DFT results

formula	case	functional	remark	result
amorphous SiO$_2$ film surface with an areal OH density of 4.1/nm²	reaction [C5H9O2]* + MoO2Cl2 → Cl* + [C5H9O2]MoO2Cl at a full inhibitor layer of pivalic acid (bound by tBuCOOH + OH* → C5H9O2* + H2O; 2.8 per nm²), 10 Pa gas pressure, 1.45 nm² cell	transition-state theory on optB88-vdW//r2SCAN+rVV10	not checked against measurements; one patch of a glass that a learned potential made; the slab has a lower form; with estimated vibrations	log k (base 10, k in s⁻¹) for the surface reaction from the adsorbed state at 400 °C -0.7
anatase (TiO$_2$)	tin incorporated on the titanium sublattice (Sn$_{\mathrm{Ti}}$), charge +1, spin 1/2, about C2v symmetry, nucleus: Sn with 6 O at 2.00 to 2.19 Å, part of the defect, 2.19 Å from the atom with the most spin	PBEsol on HSE06 geometries	-	Voronoi spin population of the atom -0.004 electrons
wurtzite Al$_{0.75}$Sc$_{0.25}$N containing 4.17 at.% boron relative to total cations	no applied stress, one quasirandom Al$_{34}$Sc$_{12}$B$_2$N$_{48}$ supercell, single-domain homogeneous reversal by way of the h-BN-type structure	r2SCAN+rVV10	-	transition-state cell volume normalised by the number of cation sites 20.96 Å3; c/a at the transition state 1.289; calculated bandgap energy (at the transition state) 1.97 eV
SiH$_2$I$_2$ precursor or reactant on an unpassivated cubic TaN (100) surface, distorted	adsorbed without dissociation, 0.65/nm²	rev-vdW-DF2	may include a relaxation of the slab itself; the thin slab distorts; the surface is metastable, as it has a lower form; at best metastable, as a reacted form is lower in r2SCAN+rVV10	shortest interfacial I-Ta bond, adsorbate I to substrate Ta 2.93 Å
bare Ir(111)	surface Ir atom (bonded to 9 Ir, and to N of the adsorbate; 0.1 Å above the adsorbate-free surface's top heavy atom) beside intact adsorbed aniline, coverage 0.98 per nm²	PBEsol ΔSCF on r2SCAN+rVV10 geometries	its lab check passed, but had no case like this	Ir 4f7/2 BE (vs. E$_F$, one-point calibration to experiment) 60.65 eV; XPS chemical shift of Ir 4f7/2 from the substrate component -0.16 eV
clean Mo(110) vs. a-Si$_3$N$_4$ bearing 4.3 NH$_2$/nm² and 4.3 NH/nm²	initial uptake of MoO2Cl2 after the inhibitor benzenethiol (100 Pa; a layer with a one-molecule gap in each cell wherever it stays), precursor pressure of 10 Pa	transition-state theory on optB88-vdW//r2SCAN+rVV10 (no better than guessing on published processes)	r2SCAN+rVV10 missed its lab check on sticking probabilities; first steps on ideal surfaces, not a film's selectivity; one patch of a glass that a learned potential made; the slab has a lower form; this approach missed its lab check on selectivity; uptake on Mo(110) may be too high	log10 of the Mo(110)/Si$_3$N$_4$ uptake rate ratio at 400 °C 5.7; log10 of the Mo(110)/Si$_3$N$_4$ uptake rate ratio at 550 °C 5.3
BO* → B* + O* on Si-terminated CoSi$_2$(111)	-	rev-vdW-DF2	not checked against measurements	ΔE of reaction with adsorbates at infinite separation 1.57 eV
the Σ33 (714)[11-2] symmetric tilt grain boundary in fcc Cu	-	DFT (PBEsol)	the same calculation in r2SCAN missed its lab check	excess energy of the grain boundary per unit area 0.942 J/m^2